Simulation summary

| formula | space group | method | result |
|---|---|---|---|
| CaIr3Sn7 | R-3c | r²SCAN | zz component of the Ca electric-field-gradient tensor in its principal axis system 1.20 ×10²¹ V/m²; EFG asymmetry (Ca) 0.00; magnitude of CQ(Ca) 1.18 MHz; position of the highest-frequency peak in the calcium NQR spectrum 0.253 MHz |
| Y2ZnGa2 | C2/m | r²SCAN | zz component of the Zn electric-field-gradient tensor in its principal axis system 3.63 ×10²¹ V/m²; EFG asymmetry (Zn) 0.46; magnitude of CQ(Zn) 10.7 MHz; position of the highest-frequency peak in the zinc NQR spectrum 3.10 MHz |
| YSc2Sn | P4/mmm | r²SCAN | zz component of the Y electric-field-gradient tensor in its principal axis system -4.33 ×10²¹ V/m²; EFG asymmetry (Y) 0.00; zz component of the Sc electric-field-gradient tensor in its principal axis system -3.47 ×10²¹ V/m²; EFG asymmetry (Sc) 0.09; magnitude of CQ(Sc) 18.5 MHz; position of the highest-frequency peak in the scandium NQR spectrum 3.95 MHz |
| LaAsS | Pnma | r²SCAN | zz component of the As electric-field-gradient tensor in its principal axis system -29.7 ×10²¹ V/m²; EFG asymmetry (As) 0.36; magnitude of CQ(As) 224 MHz; position of the highest-frequency peak in the arsenic NQR spectrum 114 MHz |